First-principles data

compound  symmetry  theory  theoretical energy gap [eV]
BaZn3(NH2)3ClF4  No. 1  DD-r2SCANH with spin-orbit coupling  6.8
Cd3Te2S  No. 156  DD-r2SCANH with spin-orbit coupling  1.0